First-principles data

Compound	System	Theory	Remark	Thermodynamic threshold energy at 0 K [eV]
gas-phase dissociative ionization e⁻ + SbMe2Ph → SbMePh⁺ + CH3 + 2 e⁻	-	CCSD(T)//ωB97X-D3(BJ)	not checked against measurements	9.53
gas-phase ion-pair formation e⁻ + MgCl(NMe2) → MgCl⁻ + NMe2⁺ (rearranged) + e⁻	-	ωB97M-V//ωB97X-D3(BJ)	not checked against measurements	7.01
gas-phase dissociative electron attachment e⁻ + CrO2(NMe2)2 → CrO2(NMe2)⁻ + NMe2	-	PBE0-D3(BJ)//ωB97X-D3(BJ)	not checked against measurements; the double hybrid and the other functionals disagree	0.22
gas-phase dissociative ionization e⁻ + PdCl2(cod) → PdCl2⁺ + cod + 2 e⁻	cod: 1,5-cyclooctadiene	r2SCAN-D4//ωB97X-D3(BJ)	not checked against measurements	12.94
gas-phase dissociative electron attachment e⁻ + SnCl2(NEtMe) → SnCl2 + NEtMe⁻	-	CCSD(T)//ωB97X-D3(BJ)	not checked against measurements	0.45
gas-phase ion-pair formation e⁻ + ZnEt2(OH2) → ZnEt(OH2)⁺ + C2H5⁻ + e⁻	-	CCSD(T)//ωB97X-D3(BJ)	not checked against measurements	8.65
gas-phase ion-pair formation e⁻ + TeMe(NHtBu) → TeMe⁻ + NHtBu⁺ (rearranged) + e⁻	-	CCSD(T)//ωB97X-D3(BJ)	not checked against measurements	5.43
gas-phase dissociative ionization e⁻ + Ir(iPr-amd)(C2H4) → Ir(iPr-amd)⁺ + C2H4 + 2 e⁻	iPr-amd: N,N'-diisopropylacetamidinato	B2GP-PLYP-D3(BJ)//ωB97X-D3(BJ)	not checked against measurements	8.50
gas-phase dissociative electron attachment e⁻ + BMe2(tBu) → BMe2 + tBu⁻	-	CCSD(T)//ωB97X-D3(BJ)	not checked against measurements	4.05
the gas-phase dissociative ionization e⁻ + La(tBu)Cl2 → LaCl2⁺ + tBu + 2 e⁻	-	CCSD(T)//ωB97X-D3(BJ)	not checked against measurements	8.53
gas-phase dissociative ionization e⁻ + Mo(vtms)(CO)5 → Mo(CO)5⁺ + SiMe3(vinyl) + 2 e⁻	vtms: vinyltrimethylsilane	ωB97M-V//ωB97X-D3(BJ)	not checked against measurements; far from the other functionals	9.11
gas-phase reaction e + TeCl(NiPr2) → Te(NiPr2) + Cl⁺ + 2e	-	CCSD(T)//ωB97X-D3(BJ)	not checked against measurements	15.62
gas-phase dissociative ionization e⁻ + MoO2(NH2)(iPr-amd) → MoO2(NH2)⁺ + iPr-amd + 2 e⁻	iPr-amd: N,N'-diisopropylacetamidinato	PBE0-D3(BJ)//ωB97X-D3(BJ)	not checked against measurements	12.31
gas-phase dissociative ionization e⁻ + Nb(O)H(OiPr)2 → NbO(OiPr)2⁺ + H + 2 e⁻	-	PBE0-D3(BJ)//ωB97X-D3(BJ)	not checked against measurements	9.87
gas-phase ion-pair formation e⁻ + Pt(OH)(hfac) → Pt(hfac)⁺ + OH⁻ + e⁻	hfac: hexafluoroacetylacetonato	B2GP-PLYP-D3(BJ)//ωB97X-D3(BJ)	not checked against measurements	9.89
the gas-phase dissociative ionization e⁻ + PCl2(NiPr2) → PCl(NiPr2)⁺ + Cl + 2 e⁻	-	PBE0-D3(BJ)//ωB97X-D3(BJ)	not checked against measurements	9.90
gas-phase ion-pair formation e⁻ + Ni(CO)(PH3) → Ni(PH3)⁻ (as loosely held pieces) + CO⁺ + e⁻	-	ωB97M-V//ωB97X-D3(BJ)	not checked against measurements; unsure, as CCSD(T) disagrees; the double hybrid and the other functionals disagree	15.70
the gas-phase dissociative ionization e⁻ + Zr(OMe)4(OMe2) → Zr(OMe)3(OMe2)⁺ + OCH3 + 2 e⁻	-	ωB97M-V//ωB97X-D3(BJ)	not checked against measurements	9.04
the gas-phase ion-pair formation e⁻ + SbCl3(OMe2) → SbCl2(OMe2)⁺ + Cl⁻ + e⁻	-	ωB97M-V//ωB97X-D3(BJ)	not checked against measurements	6.51
gas-phase dissociative ionization e⁻ + MgCp(SiH3) → Mg(SiH3)⁺ + Cp + 2 e⁻	-	CCSD(T)//ωB97X-D3(BJ)	not checked against measurements	10.20
the gas-phase dissociative electron attachment e⁻ + SbH2(OSiMe3) → SbH2⁻ + OSiMe3	-	CCSD(T)//ωB97X-D3(BJ)	not checked against measurements	2.19
gas-phase dissociative ionization e⁻ + LaH(NMe2)2 → LaH(NMe2) + NMe2⁺ (rearranged) + 2 e⁻	-	r2SCAN-D4//ωB97X-D3(BJ)	not checked against measurements	9.32
gas-phase negative ion formation via e⁻ + WF5(NH2) → WF4(NH2) + F⁻	-	CCSD(T)//ωB97X-D3(BJ)	not checked against measurements	1.03
gas-phase dissociative electron attachment e⁻ + AlMe2(NC4H8) → AlMe2⁻ + NC4H8	ligand: pyrrolidino	r2SCAN-D4//ωB97X-D3(BJ)	not checked against measurements	3.00
the gas-phase dissociative ionization e⁻ + Si(NMe2)2(OEt) → Si(NMe2)(OEt) + NMe2⁺ (rearranged) + 2 e⁻	-	B2GP-PLYP-D3(BJ)//ωB97X-D3(BJ)	not checked against measurements	7.62
the gas-phase dissociative ionization e⁻ + Zr(OMe)3(OSiMe3) → Zr(OMe)3 + OSiMe3⁺ (rearranged) + 2 e⁻	-	ωB97M-V//ωB97X-D3(BJ)	not checked against measurements	11.63
the gas-phase dissociative electron attachment e⁻ + HfCp(OH)2 → Hf(OH)2⁻ + Cp	-	CCSD(T)//ωB97X-D3(BJ)	not checked against measurements	3.97
gas-phase ion-pair formation e⁻ + ScCl2(NMe2) → ScCl2⁻ + NMe2⁺ (rearranged) + e⁻	-	CCSD(T)//ωB97X-D3(BJ)	not checked against measurements; spin-contaminated	8.29
gas-phase dissociative ionization e⁻ + TeMe(SMe) → TeMe + SMe⁺ (rearranged) + 2 e⁻	-	ωB97M-V//ωB97X-D3(BJ)	not checked against measurements	9.95
gas-phase dissociative ionization e⁻ + CrO2H(OiPr) → Cr(O)H(OiPr) + O⁺ + 2 e⁻	-	CCSD(T)//ωB97X-D3(BJ)	not checked against measurements; some of this molecule's thresholds have a large triples correction	18.76
gas-phase dissociative ionization e⁻ + Ti(SMe)4 → Ti(SMe)3 + SMe⁺ (rearranged) + 2 e⁻	-	ωB97M-V//ωB97X-D3(BJ)	not checked against measurements; far from the other functionals	10.61
gas-phase dissociative ionization e⁻ + Pt(OH)(hfac) → Pt(hfac)⁺ + OH + 2 e⁻	hfac: hexafluoroacetylacetonato	B2GP-PLYP-D3(BJ)//ωB97X-D3(BJ)	not checked against measurements	11.63